Simulation summary

unsupported orthorhombic SnO<sub>2</sub>(001) film (α-PbO<sub>2</sub> type, Pbcn, 4 cation layers), indexed with a = 4.7 Å, b = 5.7 Å, c = 5.2 Å, no adsorbates / r2SCAN+rVV10 (remark: not checked against measurements; it may have no barrier to the lower form; only metastable) / surface stress along the cell's 4.72 Å edge (positive if tensile): 2.81 N/m / surface stress perpendicular to the cell's 4.72 Å edge (positive if tensile): 2.53 N/m / magnitude of the shear surface stress along the cell's 4.72 Å edge: 0.00 N/m